First-principles data

gas-phase ligand exchange between TiF4 and Si2H6 to form TiHF3 and SiH3SiH2F by r2SCAN-D4//ωB97X-D3(BJ) (remark: not checked against measurements) => activation enthalpy at 298 K relative to the separated reactants on the singlet surface 102.7 kJ/mol
gas-phase reaction Cu(OMe) → CuH + HCHO by ωB97M(2)//PBE0-D3(BJ) (remark: not checked against measurements) => ΔH^‡(298 K), single step 106.6 kJ/mol
gas-phase reaction MoOF4 + SiH3NHSiH3 → Mo(N(SiH3)2)(OH)F4, second reactant: a molecular model of an imide bridge; surface modeled: silicon nitride by PBE0-D3(BJ)//ωB97X-D3(BJ) (remark: not checked against measurements) => activation enthalpy at 298 K relative to the separated reactants on the singlet surface 137.2 kJ/mol
gas-phase reaction SiH2(NMe2)2 + H2O → SiH(NMe2)2(OH) + H2 by PBE0-D3(BJ) (remark: not checked against measurements; the barrier from the reactants' complex may be much higher) => enthalpy of activation at 298 K (one step, relative to separated reactants) 108.2 kJ/mol, ΔS‡ (298 K, 1 bar), one step, relative to separated reactants -160 J/(mol K)
the gas-phase reaction HfCpCl3 + cyclo[CH2SiH2CH2SiH2] → Hf(CH2SiH2CH2SiH2Cl)CpCl2, second reactant: a molecular model of a carbosilane ring of two Si; surface modeled: a low-k organosilicate by PBE0-D3(BJ)//ωB97X-D3(BJ) (remark: not checked against measurements; another of the model's groups binds in the highest saddle, which may lie too low) => activation enthalpy at 298 K relative to the separated reactants on the singlet surface 111.6 kJ/mol
MoO2Cl2 + SiH2Cl2 → MoO(SiH2ClO)Cl3 (addition, gas phase) by PBE0-D3(BJ)//ωB97X-D3(BJ) (remark: not checked against measurements) => activation enthalpy at 298 K relative to the separated reactants on the singlet surface 65.5 kJ/mol
the gas-phase reaction ZnEt2 + NH3 → ZnEt(NH2) + C2H6 by ωB97M(2)//PBE0-D3(BJ) (remark: not checked against measurements; the barrier from the reactants' complex may be much higher) => enthalpy of activation at 298 K (one step, relative to separated reactants) 110.2 kJ/mol
the gas-phase reaction SiH2Br2 → SiHBr + HBr by ωB97M-V (remark: this method missed its lab check on main-group barriers) => ΔH‡_298 (single step) 270.9 kJ/mol, activation entropy at 298 K and 1 bar (one step) 19 J/(mol K)
the gas-phase protolysis SiH(CH3)3 + HCl → SiCl(CH3)3 + H2 by PBE0-D3(BJ)//ωB97X-D3(BJ) (remark: the same calculation in ωB97M-V missed its lab check on activation energies) => activation enthalpy at 298 K relative to the separated reactants on the singlet surface 111.5 kJ/mol
gas-phase reaction TeF2 + NH3 → TeF(NH2) + HF by r2SCAN-D4//PBE0-D3(BJ) (remark: not checked against measurements; the barrier from the reactants' complex may be much higher) => enthalpy of activation at 298 K (one step, relative to separated reactants) 45.5 kJ/mol
gas-phase protolysis Rh(Me-amd)(CO)2 + HCl → RhCl(CO)2 + HMe-amd, HMe-amd: N,N'-dimethylacetamidine, Me-amd: N,N'-dimethylacetamidinate by ωB97M-V//ωB97X-D3(BJ) (remark: this method missed its lab check on activation energies; the saddle lies below the separated products) => activation enthalpy at 298 K relative to the separated reactants on the singlet surface -22.8 kJ/mol
the gas-phase abstraction Ni(dmap)2 + H → Ni(CH3N(CH3)CH2C(CH3)O)(dmap) + H2, dmap: 1-dimethylamino-2-propoxide by r2SCAN-D4//ωB97X-D3(BJ) (remark: the same calculation in ωB97M-V missed its lab check on activation energies) => 298 K activation enthalpy for the doublet channel measured from the separated-reactant asymptote -28.3 kJ/mol
protonolysis reaction TaF5(g) + CH3OH(g) → Ta(CH3O)F4(g) + HF(g) by PW6B95-D3(BJ)//ωB97X-D3(BJ) (remark: the same calculation in ωB97M-V missed its lab check on activation energies; the saddle lies below the separated products) => activation enthalpy at 298 K relative to the separated reactants on the singlet surface -7.2 kJ/mol
gas-phase reaction AsH2(tBu) + NH3 → AsH2(NH2) + isobutane by r2SCAN-D4//PBE0-D3(BJ) (remark: not checked against measurements; the barrier from the reactants' complex may be much higher) => enthalpy of activation at 298 K (one step, relative to separated reactants) 245.3 kJ/mol
homogeneous gas-phase silylation step GeCl4 + Si2H6 → GeCl3SiH3 + SiH3Cl by PBE0-D3(BJ)//ωB97X-D3(BJ) (remark: not checked against measurements) => activation enthalpy at 298 K relative to the separated reactants on the singlet surface 201.0 kJ/mol
the gas-phase reaction HfCpCl3 + HOSiH2OSiH2OH → Hf(OSiH2OSiH2OH)CpCl2 + HCl, path: proton relay through the neighboring OH; second reactant: a molecular model of a pair of neighbouring silanols; surface modeled: silica by ωB97M-V//ωB97X-D3(BJ) (remark: not checked against measurements; the direct proton transfer may be lower) => activation enthalpy at 298 K relative to the separated reactants on the singlet surface -4.1 kJ/mol
the gas-phase reaction Mo(NEt2)4 → Mo(NHEt)(NEt2)3 + C2H4 by ωB97M(2)//PBE0-D3(BJ) (remark: not checked against measurements) => ΔH^‡(298 K), single step 276.1 kJ/mol
the gas-phase oxidative addition Rh(acac)(cod) + SiH4 → RhH(SiH3)(acac)(cod), acac: acetylacetonate, cod: 1,5-cyclooctadiene by PW6B95-D3(BJ)//ωB97X-D3(BJ) (remark: the same calculation in ωB97M-V missed its lab check on activation energies) => activation enthalpy at 298 K relative to the separated reactants on the singlet surface 31.5 kJ/mol
gas-phase reaction TaEt5 + HF → TaEt4F + C2H6 by r2SCAN-D4//PBE0-D3(BJ) (remark: not checked against measurements; the reactants first form a complex; the barrier from the reactants' complex may be much higher) => enthalpy of activation at 298 K (one step, relative to separated reactants) -19.7 kJ/mol
gas-phase reaction Ni(Me-amd)2 + H2O → Ni(OH)(Me-amd) + HMe-amd, Me-amd: N,N'-dimethylacetamidinato by r2SCAN-D4//PBE0-D3(BJ) (remark: not checked against measurements; the saddle lies below the separated products; the products need a change of spin; the barrier from the reactants' complex may be much higher) => enthalpy of activation at 298 K (one step, relative to separated reactants) 24.9 kJ/mol
WOF4 + SiH4 → W(SiH3)(OH)F4 (addition, gas phase) by CCSD(T)//ωB97X-D3(BJ) (remark: not checked against measurements; its basis overbinds saddles with such heavy atoms, so the barrier is probably too low) => activation enthalpy at 298 K relative to the separated reactants on the singlet surface 215.8 kJ/mol
homogeneous gas-phase silylation step SnCl4 + SiH4 → Sn(SiH3)Cl3 + HCl by r2SCAN-D4//ωB97X-D3(BJ) (remark: not checked against measurements) => activation enthalpy at 298 K relative to the separated reactants on the singlet surface 172.3 kJ/mol
protonolysis reaction WF6(g) + H2O2(g) → W(OOH)F5(g) + HF(g) by ωB97M-V//ωB97X-D3(BJ) (remark: this method missed its lab check on activation energies) => activation enthalpy at 298 K relative to the separated reactants on the singlet surface 75.5 kJ/mol
the gas-phase reaction Al(N(CH3)2)2(iPr-amd) → Al(CH3CH(CH3)NC(CH2)NCH(CH3)CH3)(N(CH3)2) + HN(CH3)2, iPr-amd: N,N'-diisopropylacetamidinate by ωB97M(2)//PBE0-D3(BJ) (remark: the same calculation in ωB97M-V missed its lab check on main-group barriers; the saddle lies below the separated products) => ΔH‡_298 (single step) 170.8 kJ/mol